First-principles data

1. fcc Ir(111)/Ir(111) interface with 6.9 × 10¹⁴ S atoms/cm² between the two sides, written from bottom to top, close-packed rows parallel, upper lead a twin of the lower: PBEsol + spin-orbit coupling + Landauer transport (remark: the same calculation in r2SCAN missed its lab check on sharp joins of pure metals; an idealized interface) resistance-area product 0.696 fΩ m², mean electron reflectivity 55.8 %, ballistic Landauer conductance per unit area 0.8010 ×10¹⁵ S/m²
2. Σ5 (001) twist grain boundary in bcc Mo: r²SCAN + Landauer transport (remark: this method missed its lab check; may not be converged) resistance-area product 1.12 fΩ m², mean electron reflectivity 58.0 %, ballistic Landauer conductance per unit area 0.5194 ×10¹⁵ S/m²
3. 2 atomic planes of cubic (rock-salt) TiN(001) sandwiched between two fcc Cu(111) electrodes, lowest layer named first, shared in-plane supercell holding 5:3:5 surface cells, peak strain 2.3%, angle between close-packed rows across the lower interface 14°, across the upper 14°, metal on both sides oriented alike: PBEsol + Landauer transport (remark: the same calculation in r2SCAN missed its lab check on sharp joins of pure metals; an idealized interface) resistance-area product 1.24 fΩ m², mean electron reflectivity 58.0 %, ballistic Landauer conductance per unit area 0.4690 ×10¹⁵ S/m²
4. bcc-W(110)/O/bcc-W(110) with an interfacial O areal density of 7 nm⁻², stacking from bottom to top, close-packed rows parallel: PBEsol + spin-orbit coupling + Landauer transport (remark: the same calculation in r2SCAN missed its lab check on sharp joins of pure metals; an idealized interface) resistance-area product 1.10 fΩ m², mean electron reflectivity 45.0 %, ballistic Landauer conductance per unit area 0.4102 ×10¹⁵ S/m²
5. Si-terminated fluorite CoSi2(111)/Cl/Si-terminated fluorite CoSi2(111) junction with 8.2 Cl atoms/nm², stacking from bottom to top, close-packed rows parallel, leads aligned: LAK + Landauer transport (remark: the same calculation in r2SCAN missed its lab check on sharp joins of pure metals; an idealized interface; a lower structure may exist) resistance-area product 70.4 fΩ m², mean electron reflectivity 98.3 %, ballistic Landauer conductance per unit area 0.01397 ×10¹⁵ S/m²
6. bcc Mo(110) / AlAu2-terminated P21/m AuAl(101) junction, bottom-up sequence, lattice matching 13:3 (surface cells), largest strain 1.7%, in-plane rotation of close-packed rows 6° per successive crystal: PBEsol + Landauer transport (remark: the same calculation in r2SCAN missed its lab check on sharp joins of pure metals; an idealized interface; may not be converged; a lower structure may exist) resistance-area product 2.22 fΩ m², mean electron reflectance for upward incidence from the lower Mo 75.3 %, mean electron reflection probability for incidence from the upper AuAl 53.7 %, ballistic Landauer conductance per unit area 0.2909 ×10¹⁵ S/m²
7. fcc Cu(111)/Cu(111) interface with 3 × 10¹⁴ O atoms/cm² between the two sides, written from bottom to top, close-packed rows parallel, upper lead a twin of the lower: r²SCAN + Landauer transport (remark: this method missed its lab check on sharp joins of pure metals; an idealized interface) resistance-area product 0.345 fΩ m², mean electron reflectivity 27.8 %, ballistic Landauer conductance per unit area 0.8059 ×10¹⁵ S/m²
8. N-terminated rock-salt TaN(111) / hcp Ru(0001) junction, bottom-up sequence, lattice matching 3:4 (surface cells), largest strain 0.2%, in-plane rotation of close-packed rows 30° per successive crystal: r²SCAN + Landauer transport (remark: this method missed its lab check on sharp joins of pure metals; an idealized interface) resistance-area product 2.25 fΩ m², average reflected fraction of electrons incident from the lower TaN crystal 79.1 %, average reflection probability R for electrons incident from the upper Ru side 78.9 %, ballistic Landauer conductance per unit area 0.3515 ×10¹⁵ S/m²
9. [1-210] symmetric tilt grain boundary with boundary plane (10-15) in hcp Zr: PBEsol + Landauer transport (remark: the same calculation in r2SCAN missed its lab check) resistance-area product 2.27 fΩ m², mean electron reflectivity 58.8 %, ballistic Landauer conductance per unit area 0.2596 ×10¹⁵ S/m²
10. boundary in a bicrystal of WC-type MoP twinned on (11-26): r²SCAN + Landauer transport (remark: this method missed its lab check on pure metals' clean boundaries) resistance-area product 1.69 fΩ m², mean electron reflectivity 55.2 %, ballistic Landauer conductance per unit area 0.3266 ×10¹⁵ S/m²
11. asymmetric 26.5° grain boundary (7 -12 4)/(-13 -6 2) (Σ19) in CsCl-type NiAl: PBEsol + Landauer transport (remark: the same calculation in r2SCAN missed its lab check on pure metals' clean boundaries; a form of nearly equal energy has another resistance) resistance-area product 0.438 fΩ m², electron reflection coefficient R (mean), (7 -12 4) side incidence 31.8 %, electron reflection coefficient R (mean), (-13 -6 2) side incidence 30.5 %, ballistic Landauer conductance per unit area 0.7114 ×10¹⁵ S/m²
12. fcc Ir(111) / D022 Al3Ti(112) junction, bottom-up sequence, lattice matching 13:3 (surface cells), largest strain 2.3%, in-plane rotation of close-packed rows 21° per successive crystal: PBEsol + spin-orbit coupling + Landauer transport (remark: the same calculation in r2SCAN missed its lab check on sharp joins of pure metals; an idealized interface) resistance-area product 1.50 fΩ m², mean electron reflectance for upward incidence from the lower Ir 80.1 %, mean electron reflection probability for incidence from the upper Al3Ti 28.8 %, ballistic Landauer conductance per unit area 0.3620 ×10¹⁵ S/m²
13. a fault with a vector of about [0.67 -0.33 0.16], which began as the Al-rich antiphase boundary on (1 1 1) with displacement vector 1/2[1 -1 1] in CsCl-type IrAl: LAK + Landauer transport (remark: the same calculation in r2SCAN missed its lab check on pure metals' clean boundaries; it slid to another displacement vector as it relaxed; may not be converged) resistance-area product 7.23 fΩ m², mean electron reflectivity 67.1 %, ballistic Landauer conductance per unit area 0.09285 ×10¹⁵ S/m²
14. asymmetric 45.0° grain boundary (4 -4 1)/(-1 -14 10) (Σ99) in CsCl-type RuAl: r²SCAN + Landauer transport (remark: this method missed its lab check on pure metals' clean boundaries) resistance-area product 1.41 fΩ m², mean electron reflectivity 65.8 %, ballistic Landauer conductance per unit area 0.4654 ×10¹⁵ S/m²
15. the bcc V(110) / bcc Mo(110) junction, listed from the bottom up, strained by up to 2.8%, close-packed rows parallel: LAK + Landauer transport (remark: the same calculation in r2SCAN missed its lab check; an idealized interface) resistance-area product 0.658 fΩ m², mean electron reflectance for upward incidence from the lower V 61.3 %, average reflection probability R for electrons incident from the upper Mo side 37.4 %, ballistic Landauer conductance per unit area 0.7494 ×10¹⁵ S/m²
16. the asymmetric 61° grain boundary (-7 -1 2)/(-5 3 2) in MnP-type RhSi: PBEsol + Landauer transport (remark: the same calculation in r2SCAN missed its lab check on pure metals' clean boundaries; a lower structure may exist; sensitive to the cell, as the crystal has few channels) resistance-area product 9.51 fΩ m², electron reflection coefficient R (mean), (-7 -1 2) side incidence 60.4 %, electron reflection coefficient R (mean), (-5 3 2) side incidence 74.0 %, ballistic Landauer conductance per unit area 0.07062 ×10¹⁵ S/m²
17. fcc-Cu(111)/B32-LiAl(110) interface, bottom-up sequence, lattice matching 10:2 (surface cells), largest strain 1.2%, in-plane rotation of close-packed rows 6° per successive crystal: r²SCAN + Landauer transport (remark: this method missed its lab check on sharp joins of pure metals; an idealized interface; sensitive to the cell, as the crystal has few channels) resistance-area product 10.7 fΩ m², mean electron reflectance for upward incidence from the lower Cu 93.5 %, mean electron reflection probability for incidence from the upper LiAl 62.0 %, ballistic Landauer conductance per unit area 0.07234 ×10¹⁵ S/m²
18. the (10-15)[1-210] symmetric tilt grain boundary in hcp Os: PBEsol + Landauer transport (remark: the same calculation in r2SCAN missed its lab check) resistance-area product 0.919 fΩ m², mean electron reflectivity 57.7 %, ballistic Landauer conductance per unit area 0.6284 ×10¹⁵ S/m²
19. the CsCl-type RuAl(110) / about 10 Å of melt-quenched TaN / CsCl-type RuAl(110) junction, the lowest in energy of 3 small samples, listed from the bottom up, close-packed rows parallel: LAK + Landauer transport (remark: the same calculation in r2SCAN missed its lab check on sharp joins of pure metals; a learned potential made the glass) resistance-area product 6.42 fΩ m², mean electron reflectivity 89.7 %, ballistic Landauer conductance per unit area 0.1397 ×10¹⁵ S/m²
20. (31-42) twin boundary in WC-type WC: PBEsol + spin-orbit coupling + Landauer transport (remark: the same calculation in r2SCAN missed its lab check on pure metals' clean boundaries) resistance-area product 6.50 fΩ m², mean electron reflectivity 64.4 %, ballistic Landauer conductance per unit area 0.09908 ×10¹⁵ S/m²
21. hcp Ru(0001) / Al-terminated θ-CuAl2(110) junction, bottom-up sequence, lattice matching 13:4 (surface cells), largest strain 0.8%, in-plane rotation of close-packed rows 14° per successive crystal: PBEsol + Landauer transport (remark: the same calculation in r2SCAN missed its lab check on sharp joins of pure metals; an idealized interface; may not be converged) resistance-area product 1.34 fΩ m², mean electron reflectance for upward incidence from the lower Ru 72.7 %, mean electron reflection probability for incidence from the upper CuAl2 50.3 %, ballistic Landauer conductance per unit area 0.4587 ×10¹⁵ S/m²
22. the Σ37 (743)[-111] symmetric tilt grain boundary in bcc Nb: LAK + Landauer transport (remark: the same calculation in r2SCAN missed its lab check; may depend on the cell's size) resistance-area product 0.577 fΩ m², mean electron reflectivity 51.7 %, ballistic Landauer conductance per unit area 0.8961 ×10¹⁵ S/m²
23. the bcc Mo(110) / CrB-type ZrAl(001) junction, listed from the bottom up, matched at 14:5 surface cells, strained by up to 2.1%, each crystal's close-packed rows turned from the last one's by 7°: r²SCAN + Landauer transport (remark: this method missed its lab check on sharp joins of pure metals; an idealized interface; it has moments that may be an artifact; a lower structure may exist) resistance-area product 2.28 fΩ m², mean electron reflectance for upward incidence from the lower Mo 78.3 %, mean electron reflection probability for incidence from the upper ZrAl 41.6 %, ballistic Landauer conductance per unit area 0.2623 ×10¹⁵ S/m²
24. Σ13 (0001) twist grain boundary in hcp Ru: LAK + Landauer transport (remark: the same calculation in r2SCAN missed its lab check) resistance-area product 0.615 fΩ m², mean electron reflectivity 51.0 %, ballistic Landauer conductance per unit area 0.8297 ×10¹⁵ S/m²